First-principles data

GaHf₄C₃ in P6₃/mmc by DFT (r2SCAN) -> mass per unit volume 11.84 g/cm^3, formation energy with respect to competing phases -2 meV per atom, E_coh 7.38 eV per atom, electronic DOS g(EF) 0.15 per eV per atom
CoMnGe in P6₃mc by DFT (r2SCAN) -> mass per unit volume 8.05 g/cm^3, formation energy with respect to competing phases 66 meV per atom, E_coh 4.12 eV per atom, electronic DOS g(EF) 0.35 per eV per atom
Tm4ZrN5 in I4/m by DFT (r2SCAN) -> mass per unit volume 10.51 g/cm^3, formation energy with respect to competing phases 1 meV per atom, electronic DOS g(EF) 0.14 per eV per atom
Ni3B in Pnma by DFT-LDA -> mass per unit volume 8.79 g/cm^3, formation energy with respect to competing phases -24 meV per atom, electronic DOS g(EF) 0.65 per eV per atom; vs measured: density 8.17 g/cm³ (298 K)